Simulation summary

At the hybrid DFT (HSE06) level, CuNa2F4 (No. 14) shows an ion-clamped dielectric constant of 2.02, a refraction index of 1.42, a birefringence Δn of 0.048, a reflectance R (hν < Eg) of 0.030 and an electronic part of the polarisability (αel) of 5.07 Å³ per formula unit. According to DFT (r2SCAN), α-W2La2O9 has an ion-clamped dielectric constant of 4.54, an ionic dielectric constant ε_ion of 19.9, a refraction index of 2.13, a birefringence Δn of 0.174, a reflectance R (hν < Eg) of 0.131 and an electronic part of the polarisability (αel) of 22.7 Å³ per formula unit. According to hybrid DFT (HSE06), Rb2As3 (No. 69) has an ion-clamped dielectric constant of 5.19, a refraction index of 2.28, a birefringence Δn of 0.423, a reflectance R (hν < Eg) of 0.152 and an electronic part of the polarisability (αel) of 24.0 Å³ per formula unit. According to hybrid DFT (HSE06), Cd2Si2As3P (No. 5) has an ion-clamped dielectric constant of 10.2, a refraction index of 3.19, a birefringence Δn of 0.034, a reflectance R (hν < Eg) of 0.273 and an electronic part of the polarisability (αel) of 33.4 Å³ per formula unit. At the hybrid DFT (HSE06) level, BP (No. 166) shows an ion-clamped dielectric constant of 8.83, a refraction index of 2.97, a birefringence Δn of 0.095, a reflectance R (hν < Eg) of 0.247 and an electronic part of the polarisability (αel) of 4.05 Å³ per formula unit. As measured, BP (F-43m) has a refractive index of 3 (at 632.8 nm, 298 K, Brewster angle). As measured, BP (zinc-blende, F-43m) has an electronic permittivity of 8.2. According to hybrid DFT (HSE06), Ba4Zr3S10 (I4/mmm) has an ion-clamped dielectric constant of 6.87, a refraction index of 2.62, a birefringence Δn of 0.081, a reflectance R (hν < Eg) of 0.200 and an electronic part of the polarisability (αel) of 70.3 Å³ per formula unit. At the DFT (r2SCAN) level, Ge3O4 (No. 135) shows an ion-clamped dielectric constant of 4.81, an ionic dielectric constant ε_ion of 9.70, a refraction index of 2.19, a birefringence Δn of 0.045, a reflectance R (hν < Eg) of 0.140 and an electronic part of the polarisability (αel) of 12.2 Å³ per formula unit. At the DFT (r2SCAN) level, ZnCu2SiTe2Se2 (No. 42) shows an ion-clamped dielectric constant of 9.94, an ionic dielectric constant ε_ion of 2.37, a refraction index of 3.15, a birefringence Δn of 0.117, a reflectance R (hν < Eg) of 0.269 and an electronic part of the polarisability (αel) of 34.0 Å³ per formula unit.